Calculated properties

At the r2SCAN+rVV10 level, Cs2PdBr4 (Cmce) shows a formation energy of -1.4 eV/atom.
At the r2SCAN level, CoNiO2 (P4/mmm) shows a formation energy of -1.1 eV/atom.
At the PBE level, D4 AgSbTe2 shows a formation energy of -0.1 eV/atom. In the lab, AgSbTe2 (Fm-3m) shows a formation enthalpy of -44.5 kJ/mol (298 K, EMF).
At the r2SCAN+rVV10 level, F6K2MnV (R-3) shows a formation energy of -3.1 eV/atom.